Simulation summary

| Formula | Symmetry | System | Functional | E(ε) − E(0) [meV per atom] | Average in-plane normal stress (+ tensile, − compressive) [GPa] |
|---|---|---|---|---|---|
| NbP2 | C2/m | +0.5% biaxial strain in the (001) plane | PET-OMat-S (machine-learned potential) | 0.654 | 1.279 |